InGaZnO$_4$ in the amorphous state, In atom (with a share of the trapped electrons; neighbours O at 2.19, 2.30, 2.37 and 2.56 Å; nearest metal Zn at 2.87 Å; 2.26 Å from the defect) at an O vacancy holding one H (charge -1; as H on metal; the missing O was bonded to 2 In and 2 Zn; nearest metals Zn at 1.6 Å, Zn at 2.2 Å, In at 2.3 Å, In at 2.6 Å and Zn at 3.1 Å)
functional: r²SCAN
remark: such values missed their lab check, which had only other elements; a learned potential made the glass; it may ionize in a larger cell; metals trap two of the electrons, and in HSE06 such forms are almost never as stable as charge +1; includes a lasting rearrangement of the glass
quadrupole coupling C_Q of ¹¹⁵In: -264 MHz
field-gradient asymmetry η: 0.36